DFT results

Calculations on inverse Heusler CoFe2Ge(110) (6.0 Å thick film) with PBEsol yield a γ_surf of 2.2 J m⁻². Calculations on Au3Pd2La2 (C2/m) with r2SCAN+D3(BJ) yield a density of states N(E) averaged over approximately E_F ± 0.4 eV of 0.450 states/eV per atom. With vdW-DF-cx, we obtain for the point defect W_Ta⁰ in W3Ta2C5 (P-6m2) (40 atoms/cell) a density of states N(E) averaged over approximately E_F ± 0.4 eV of 0.402 states/eV per atom. Calculations on InCu2Sc2 (P4/mbm) with WC yield a density of states N(E) averaged over approximately E_F ± 0.2 eV of 0.774 states/eV per atom. Calculations on the point defect Hf_U in MoUB4 (Cmmm) (site fraction 1/4) with PBEsol yield an a of 7.271 angstrom, a b-axis lattice constant of 9.277 angstrom, a c-axis length of 3.576 angstrom, an avg. dopant–NN distance (18 neighbors) of 2.772 angstrom and a change in average atomic volume of -1.417 %. With MACE-MPA-0 (machine-learned potential), we obtain for BaO (P42/mnm) a mean atomic volume of 28 Å^3/atom. With PBEsol, we obtain for SnTe2(10-11) (P-3m1) (9.3 Å thick film) an average nearest-neighbour interatomic distance of 2.977 angstrom, an extent of the slab's atomic coordinates along the surface normal of 7.973 angstrom and a minimum interatomic distance of 2.938 angstrom. Calculations on B2PSb(11-20) (R3m) (8.6 Å thick film) with PBEsol (remark: doubtful: the gap is so narrow that the bands may be crossed or inverted) yield a calculated E_gap of 0.1 eV. With AM05, we obtain for SnPd6Te2 (P-62m) a density of states N(E) averaged over approximately E_F ± 0.4 eV of 0.443 states/eV per atom. Calculations on CuAg3(10-10) (R-3m) (8.1 Å thick film) with HSE06 (remark: doubtful: it includes the strain energy of another functional's geometry) yield a γ_surf of 0.9 J m⁻². With PET-OMat-S (machine-learned potential), we obtain for GaPt3Sc4(11-20) (R-3m) (9.3 Å thick film) a γ_surf of 1.1 J m⁻². Calculations on the point defect Al_B in Ca3BPO3 (P6_3/mmc) (site fraction 1/6) with r²SCAN yield an a of 5.132 angstrom, a c-axis length of 11.82 angstrom, an avg. dopant–NN distance (3 neighbors) of 1.657 angstrom and a change in average atomic volume of 2.794 %. Calculations on a neutral Mg-on-Sc antisite (8-fold site) in Mg5Sc3 (I4/mmm) (32-atom cell) with OFR2 yield a density of states N(E) averaged over approximately E_F ± 0.4 eV of 0.865 states/eV per atom. Calculations on Ti6AsPO (Cm) with PBEsol+DMFT yield a largest screened d-shell local moment in the paramagnetic phase of 0.201 μ_B, a highest instantaneous on-site magnetic moment of the d electrons of 1.664 μ_B and a quasiparticle mass enhancement of 1.250. With HSE06, we obtain for the point defect V_Cu⁰ in Zn9Cu2Ca (P6/mmm) (relative to the pure elements, supercell of 36 atoms) (remark: doubtful: it includes the strain energy of another functional's geometry) an energy of formation of 0.7 eV. Calculations on the point defect V_S⁰ (site 1 of 6) in Zn5Cd2S6Se (R3m) (relative to the pure elements, supercell of 42 atoms) with PET-OMat-S (machine-learned potential) yield an energy of formation of 3.6 eV. With PBEsol, we obtain for the point defect Ga_Al in Al2Ni4ZrSc (P-6m2) (25% Ga doping) (remark: doubtful: differences from other cells or methods may come from unequal k-meshes, smearings or other settings) a density of states N(E) averaged over approximately E_F ± 0.4 eV of 0.650 states/eV per atom. With PBEsol, we obtain for Al3NiPtRu(110) (P4mm) (6.4 Å thick film) a calculated E_gap of 0.0 eV. Calculations on Ba8Pt3S (R-3m) with LDA yield a density of states N(E) averaged over approximately E_F ± 0.4 eV of 0.736 states/eV per atom. With MS-PBEl, we obtain for MnHgF6 (R-3) a largest local spin magnetic moment μ_spin of 2.728 μ_B. Calculations on AlCo2Ti(100) (Imm2) (4.6 Å thick film) with PBEsol yield a γ_surf of 2.7 J m⁻². With r2SCAN+SOC, we obtain for Zn3PdPt2Zr3(10-10) (P-62m) (6.2 Å thick film) a density of states N(E) averaged over approximately E_F ± 0.2 eV of 0.791 states/eV per atom. Calculations on an isolated sheet of Nb2FeS6 with PBEsol yield an a of 3.224 angstrom, a b-axis lattice constant of 17.46 angstrom and a height difference Δz between the highest and lowest atoms of 3.587 angstrom. With HSE06, we obtain for Pb2SrSe3 (C2/m) an a of 7.608 angstrom, a b-axis lattice constant of 4.393 angstrom, a c-axis length of 10.78 angstrom, a calculated density of 6.814 g/cm³, an average nearest-neighbour interatomic distance of 3.104 angstrom and a mean Se–neighbor distance (6 nearest neighbors) of 3.108 angstrom. With r²SCAN, we obtain for a neutral O vacancy (3-fold site) in BaCaRu2O8 (R-3) (36-atom cell) an average nearest-neighbor outward relaxation at the defect site of 0.205 angstrom and a maximum atomic displacement in the host lattice of 0.806 angstrom. With r2SCAN+rVV10, we obtain for Zn4NiZr5(101) (P4/mmm) (9.6 Å thick film) a workfunction of 4.0 eV. Calculations on the point defect I_i⁰ in PbScIO6 (P312) (relative to the pure elements, supercell of 27 atoms) with r²SCAN (remark: doubtful: two programs disagree under PBEsol) yield an energy of formation of 3.6 eV. Calculations on Ga3RuZr2 (P6_3/mmc) with vdW-DF3-opt2 yield a density of states N(E) averaged over approximately E_F ± 0.4 eV of 0.733 states/eV per atom. With PET-OMat-S (machine-learned potential), we obtain for Ga2AlIr3Sr3Ba3 (Cm) a mean atomic volume of 35 Å^3/atom. Calculations on AuPd2Ca3(110) (P4/mmm) (4.9 Å thick film) with PET-MAD-S 1.6 (machine-learned potential) yield a γ_surf of 0.7 J m⁻². Calculations on Ga2Au2CaLa (C2/m) with r²SCAN yield a calculated E_gap of 0.0 eV. Calculations on the point defect Ni_Cu in Cu3Au (P6_3/mmc) (site fraction 1/18) with BEEF-vdW (remark: doubtful: it includes the strain energy of another functional's geometry) yield a substitution energy E_sub of 0.1 eV.